Simulation summary

a-Al<sub>2</sub>O<sub>3</sub> slab with 7.2 surface OH per nm², reaction O-H* + MoF6 → O-MoF5* + HF at a full inhibitor layer of butylphosphonic acid (bound by BuPO3H2 + OH* → PC4H10O3* + H2O; 5.4 per nm²), less one molecule per cell,, simulation cell cross-section 1.11 nm² by rev-vdW-DF2//r2SCAN+rVV10 (remark: not checked against measurements; one patch of a glass that a learned potential made; the reference layer relaxed to a lower form; the slab has a lower form) -> ΔE<sub>TS</sub> = E<sub>TS</sub>(with inhibitor) − E<sub>TS</sub>(without inhibitor), best site on each surface 0.91 eV